First-principles data

## In₂Se(001) (Cmcm, no. 63), 12.0 Å thick film
HSE results
remark: doubtful: it includes the strain energy of another functional's geometry
surface energy γ: 0.14 J/m2

## Nb₅Al(010) (Cmmm, no. 65), 13.6 Å thick film
HSE results
electron work function: 4.88 eV

## SrNi₂ZnF₈ (Cmmm, no. 65)
GGA-PBEsol results
maximum atom-resolved spin moment: 1.676 μ_B

## Ir₃Al₄(0001) (R3̄m, no. 166), 6.7 Å thick film
DFT-LDA results
remark: doubtful: it includes the strain energy of another functional's geometry
surface energy γ: 1.78 J/m2